When a substitutional Ge impurity at the P site in ordered Ga₀.₇₅Al₀.₂₅P in P4̄3m (atomically ordered alloy) is calculated with HSE06 hybrid DFT, the nearest-neighbour Ge–Ga distance, charge state +1 is 2.43 Å, the magnitude of the Ge displacement from its lattice site for defect charge +1 is 0.08 Å, the nearest-neighbour Ge–Ga distance, charge state 0 is 2.40 Å and the magnitude of the Ge displacement from its lattice site for defect charge 0 is 0.10 Å.